* Co5Rh (space group C2/m): r²SCAN heat of formation 0.0 eV per atom
* YMgNi (space group C2/m): r²SCAN heat of formation -0.3 eV per atom
* ordered Ba<sub>0.25</sub>Ca<sub>0.75</sub>F<sub>2</sub> (space group Pm-3m): r²SCAN heat of formation -4.2 eV per atom
* monoclinic Rb<sub>2</sub>KYF<sub>6</sub>: r²SCAN heat of formation -3.6 eV per atom
* Sr<sub>2</sub>CuO<sub>2</sub>(CO<sub>3</sub>) (space group I4/m): r²SCAN heat of formation -2.2 eV per atom
* H3O2 (space group C2/c): r²SCAN+rVV10 heat of formation -0.9 eV per atom
* NaAg<sub>2</sub>ZnBr<sub>6</sub> (space group C2/c): r²SCAN+rVV10 heat of formation -0.8 eV per atom
* Pd3SnO6 (space group Cmmm): r²SCAN heat of formation -0.8 eV per atom